Computed values

| formula | space group | theory | plasma frequency [eV] | rms Fermi velocity [×10⁵ m/s] | resistivity times mean free path [×10⁻¹⁶ Ω m²] | lowest plasma frequency [eV] | highest plasma frequency [eV] | resistivity times mean free path along best axis [×10⁻¹⁶ Ω m²] |
|---|---|---|---|---|---|---|---|---|
| Rb3Ag2NiCl8 | #164 | r²SCAN+U+rVV10 | 0.77 | 1.94 | 173 | 0.18 | 0.94 | 118 |